Computed values

| compound | symmetry | functional | remark | highest zone-center phonon [cm⁻¹] |
|---|---|---|---|---|
| yavapaiite-type BaGe(PO4)2 | - | r2SCAN0 | without LO-TO splitting | 1241 |
| Li3Ca2SbO6 | C2/m | r2SCAN0 | without LO-TO splitting | 654 |
| MgMnF5 | P-1 | r2SCAN+U | without LO-TO splitting | 661 |
| BaBi2O6 | P-31m | r2SCANh | without LO-TO splitting | 591 |
| Mg2Si2AsP3 | C2 | r2SCANh | without LO-TO splitting | 483 |
| rhombohedral LaGaO3 | R-3c | r2SCANh | without LO-TO splitting | 734 |
| BaMgF4 | Cmc21 | r²SCAN | without LO-TO splitting | 515 |
| MgFeGe2O6 | C2/c | r2SCAN+U | without LO-TO splitting | 834 |
| Ba(ClO3)2 | Fdd2 | r2SCANh | without LO-TO splitting | 1060 |
| Li2ZnSnS4 | Pmn21 | r²SCAN | without LO-TO splitting | 403 |
| Cu2Ga2Te3S | C2 | r²SCAN | without LO-TO splitting | 301 |
| Na3ErI6 | C2 | r2SCAN+rVV10 | without LO-TO splitting | 169 |
| Lu2O2(O2) | C2/m | r²SCAN | without LO-TO splitting | 914 |
| Mg5VO6 | C2/m | r2SCAN+U | without LO-TO splitting | 586 |
| Mg3Ge9B36C | R3m | r²SCAN | without LO-TO splitting | 1062 |
| Zn2HfO4 | C2/m | B3LYP | without LO-TO splitting | 726 |